Calculated properties

Co₅Ga₆ (space group Immm), (001) surface, 6.0 Å film by r²SCAN → density of states within about 0.2 eV of the Fermi level 0.615 states/eV per atom
WVS4 (space group P-3m1) by r2SCAN+D3(BJ) → density of states within about 0.4 eV of the Fermi level 0.158 states/eV per atom, spin polarisation near the Fermi level -53.04 %, largest spin moment on one atom 0.951 μB